Simulation summary

A Zn atom (bonded to 4 O; to 5 O without the defect; 2.64 Å from the defect) at interstitial H (charge -1; as a hydroxyl; nearest metals Zn at 2.5 Å, Ga at 2.5 Å, Zn at 2.6 Å, Zn at 2.7 Å and Zn at 3.0 Å) in amorphous GaZnO_x (Ga/Zn = 1/2) was studied in r2SCAN (remark: such values missed their lab check; a learned potential made the glass; metals trap two of the electrons, and in HSE06 such forms are almost never as stable as charge +1; includes a lasting rearrangement of the glass), where its C_Q (e²qQ/h) of ⁶⁷Zn equals 38.5 MHz and its EFG asymmetry parameter η equals 0.29. A Zn atom (bonded to 4 O at 1.98 to 2.04 Å) in amorphous In-Zn oxide (In:Zn = 1:5) (defect-free, quenched sample 3) was studied in LAK on r2SCAN geometries (remark: such values missed their lab check; a learned potential made the glass), where its C_Q (e²qQ/h) of ⁶⁷Zn equals 22.3 MHz.